Simulation summary

Calculations on a surface Cu atom (bonded to 9 Cu, and to I of the adsorbate; level with the adsorbate-free surface's top heavy atom; one of 2 alike) beside intact adsorbed CH3I on Cu(111) (clean surface) (adsorbed at a surface density of 1.14 × 10¹⁴ per cm²) with PBEsol ΔSCF on r²SCAN+rVV10 geometries (remark: its lab check passed, but had no case like this) yield a Cu 2p3/2 BE (vs. E_F, one-point calibration to experiment) of 932.69 eV and a Cu 2p3/2 core-level shift with respect to the substrate line of -0.12 eV.